When Sc$_{8}$AsSe$_{7}$ (Fm$\bar{3}$m) is calculated with r2SCAN, the enthalpy of formation is -1.80 eV per atom.
When the (010) facet of SrMg$_{2}$O$_{3}$ (Immm) is calculated with r2SCAN, the surface energy γ is 1.08 J m⁻².
We ran Boltzmann equation in r2SCAN on SrLaAlO$_{4}$ (lanthanum strontium aluminate) (I4mm) and found that its wave-like tunneling fraction of the lattice thermal conductivity at 300 K calculated with r2SCAN is 4.00 %, its highest-to-lowest directional ratio of lattice thermal conductivity κ$_{l}$ at 300 K obtained by solving the BTE with r2SCAN force constants is 1.23, its smallest principal value of the lattice thermal conductivity tensor at 300 K from the Boltzmann transport equation with r²SCAN is 8.19 W m⁻¹ K⁻¹, its mean fractional phonon linewidth ⟨Γ/ω⟩ at T = 300 K from r²SCAN is 2.2 % and its orientation-averaged phonon thermal conductivity at 300 K from r²SCAN Boltzmann transport calculations is 9.44 W m⁻¹ K⁻¹. In experiments on SrLaAlO4 (I4/mmm), the thermal conductivity is 6.1 W/(m K) (single crystal, Yb-doped laser crystal).
When Cu$_{2}$Ta$_{4}$O$_{11}$ (C2/c) (element: Cu) is calculated with r2SCAN+U, harmonic, the lowest ω$_{opt}$(Γ) (r2SCAN+U, < 0 if imaginary) is 28 cm⁻¹, the highest zone-centre mode frequency from r²SCAN+U, neglecting LO–TO splitting is 902 cm⁻¹, the r2SCAN+U frequency of the lowest cell-doubling zone-boundary phonon (imaginary modes listed as negative) is -26 cm⁻¹, the wavenumber of the largest imaginary mode at the r²SCAN+U level (written as negative, 0 if absent) is -26 cm⁻¹ and the highest r2SCAN+U phonon frequency is 902 cm⁻¹.
When CsAg$_{3}$S$_{2}$ (P$\bar{3}$m1) (temperature: 900, bands: hse06, carriers: holes, doping: 19) is calculated with AMSET without the carriers' screening of phonons (r2SCAN's bands fitted to HSE06's, with spin-orbit coupling), the AMSET-calculated hole mobility μ$_{h}$ at 900 K is 3 cm² V⁻¹ s⁻¹, the hole mobility μ$_{h}$ at 900 K along the second-highest-mobility axis (AMSET) is 4 cm² V⁻¹ s⁻¹, the fraction of hole scattering due to polar phonons in the pure crystal at 900 K is 98 %, the polar optical phonon scattering rate of holes in the pure crystal at 900 K is 619.7 per ps, the AMSET carrier mobility at a p-type doping level of 10¹⁹ cm⁻³ and T = 900 K is 3 cm² V⁻¹ s⁻¹ and the σ (p = 10¹⁹ cm⁻³, 900 K, AMSET) is 5 S/cm.
We ran r2SCAN on the (0001) facet of Li$_{3}$BO (P$\bar{3}$m1) and found that its WF is 2.44 eV.
When LaTh$_{3}$C$_{2}$N$_{2}$ (R$\bar{3}$m) is calculated with r2SCAN, the atomic volume is 18.7 Å^3/atom.
When the (12$\bar{3}$2) facet of Ca$_{2}$Cu$_{9}$Zn$_{8}$ (R$\bar{3}$m) is calculated with r2SCAN, the surface energy γ is 1.30 J m⁻².